Calculated properties

We ran r2SCAN+rVV10 on GdAg3Te3 in R-3 and found that its electric field gradient V_zz at Ag is -3.53 ×10²¹ V/m², its Ag quadrupolar asymmetry parameter η_Q is 0.91, its electric field gradient V_zz at Gd is 4.12 ×10²¹ V/m², its Gd quadrupolar asymmetry parameter η_Q is 0.00, its magnitude of the Gd quadrupole coupling constant is 126 MHz and its frequency of the uppermost Gd NQR line is 63.2 MHz.
We ran r2SCAN+rVV10 on Ca4BiNSe in Cmcm and found that its electron effective mass along the c axis is 0.27 m_e, its electron effective mass along a is 0.30 m_e and its effective electron mass in the b direction is 1.1 m_e.